Computed values

| compound | symmetry | system | method | remark | result |
|---|---|---|---|---|---|
| SiO₂ (amorphous, Si-CH₃ coverage 4.1 nm⁻²) | - | etch step (*O)3Si(CH3) + HF(g) + NH3(g) → (*O)3SiF + CH4(g) + NH3(g) (HF replacing CH3, with NH3 as the proton's relay), surface Si with pre-reaction bonds to O of 1.62, 1.64 and 1.67 Å and to C of 1.85 Å, of which the 1.85 Å one breaks, lateral cell area 1.45 nm² | HSE06-D3(BJ)//r2SCAN+rVV10 | not checked against measurements; may include the release of crowding strain; one patch of a glass that a learned potential made; one site of one small amorphous model | energy of reaction for infinitely separated reactants and products -1.54 eV; ΔE (separated reactants → adsorbed products) -2.01 eV; desorption energy E_des of both gas-phase products 0.47 eV |
| Ir(111), with a quarter layer of O in fcc hollows (2×2) | - | Si atom (bonded to 2 N and 2 C) of intact adsorbed SiMe2(NMe2)2, coverage 0.98 per nm² | r2SCAN+rVV10 | - | Si-N bond length (min) 1.75 Å; longest Si–N bond length 1.76 Å; Si-C bond length (min) 1.85 Å; longest Si–C bond length 1.87 Å; perpendicular height above the outermost heavy atom of the adsorbate-free substrate 3.1 Å |
| bare Cu(111) surface | - | reaction [C5H4N]* + RuCp2 → C5H5* + [C5H4N]Ru(C5H5)* (RuCp2 = bis(cyclopentadienyl)ruthenium) at a full inhibitor layer of pyridine (bound by pyridine → C5H4N* + ½ H2; 4.7 per nm²), 1.48 nm² surface unit cell, gas-phase pressure of 10 Pa | transition-state theory on r2SCAN+rVV10 | not checked against measurements; from a constrained structure, not a true saddle; with estimated vibrations | log₁₀ of the Arrhenius prefactor for the surface reaction starting from the adsorbed state, in s⁻¹, at 250 °C 12.7; log10[k(250 °C)/s⁻¹] for the adsorbed precursor state reacting -49.8 |
| dissociative electron capture by Al(SiH₃)Cl in the gas phase giving AlCl + SiH₃⁻ | - | - | PBE0-D3(BJ)//ωB97X-D3(BJ) | not checked against measurements | thermodynamic energy threshold E_thr at 0 K -0.15 eV |
| Ru | Fm-3m | in tension along [100], other stresses relaxed | r2SCAN meta-GGA | past the first instability in r2SCAN | ΔV/V_0 at 7.5% tensile strain 3.1 %; ΔV/V_0 at 10% tensile strain 4.3 %; ΔV/V_0 at 12.5% tensile strain 5.6 %; ΔV/V_0 at 15% tensile strain 7.1 %; ΔV/V_0 at 17.5% tensile strain 8.3 %; ΔV/V_0 at 20% tensile strain 9.6 % |
| surface step cyclo[CH(SiCl)CHCHCHCH]* → cyclo[CH(Si)CHCHCHCH]* + Cl* on the Ni-terminated δ-Ni₂Si(100) surface, axes b < a < c | - | - | RPBE//rev-vdW-DF2 | no saddle, as the path falls straight to the products | maximum energy along the proposed reaction path, relative to the adsorbed reactant 0.00 eV |
| SiCl₃F on Ni/Si-terminated NiSi(111) | - | - | r2SCAN+rVV10//rev-vdW-DF2 | the same calculation in rev-vdW-DF2 missed its lab check | E_ad (negative = bound) -0.42 eV; formation energy with HF(g), SiH₄(g), HCl(g) and H₂(g) as reference species -4.28 eV |
| corundum (Al₂O₃) | - | native O interstitial complexed with a substitutional C impurity at the Al site (Oᵢ–C_Al), charge state -1, C1 symmetry | PBEsol at r2SCAN's lattice | - | minimum O-C bond distance at the defect site 1.170 Å |